Calculated properties

| Compound | Space group | System | Theory | Result |
|---|---|---|---|---|
| TiHfZrTaSe8 | Cm, #8 | at 4 GPa | r2SCAN+rVV10 | density of states within about 0.4 eV of the Fermi energy 0.318 states/eV per atom |
| Sn5S6Te4 | P3m1, #156 | biaxial ε∥ = -1.6%, (0001) plane | rev-vdW-DF2 | density of states within about 0.4 eV of the Fermi energy 0.438 states/eV per atom; average in-plane stress (tensile positive) -1.417 GPa |